| Crystal | Symmetry | Case | Theory | Remark | Calculated VBM–CBM gap [eV] |
|---|---|---|---|---|---|
| Mg4NbPd5 | P4/mmm | (110) surface, 8.3 Å film | HSE06 | - | 0.00 |
| NiTiHfSi$_{3}$(010) surface | Amm2, #38 | 5.6 Å thin film | mBEEF | - | 0.00 |
| Sc2SbS | R3m | (11-20) surface, 7.4 Å film | HSE06 | doubtful | 0.23 |
| Sc5Se4S | I4/m | - | rMS-RPBEl | - | 0.00 |
| ZrLaTe$_{3}$ | C2/m, #12 | - | HSE12s | - | 0.00 |
| SnCaBaAsP | Cmc2$_{1}$, #36 | - | HLE16 | - | 1.05 |
| Zn$_{3}$SSe$_{2}$ | Cc, #9 | - | HSE06 | - | 2.59 |
| Al$_{5}$Cu$_{2}$Co$_{2}$Ir | C2/m, #12 | - | r2SCAN | - | 0.00 |
| In$_{2}$Pd$_{4}$La(101) surface | I4/mmm, #139 | 13.1 Å thin film | HSE06 | - | 0.00 |
| MnLiKCl$_{6}$ | P312, #149 | - | r2SCAN+rVV10 | - | 1.71 |
| CaScTaIr₂(100) surface | I-4m2, tetragonal | 4.3 Å slab | HSE12s | - | 0.00 |
| NiBa$_{2}$F$_{6}$ | - | (0001) slab, ~9 Å thick, indexed on the ordered crystal's axes, outermost Ba replaced by Pb | HSE06 | - | 5.75 |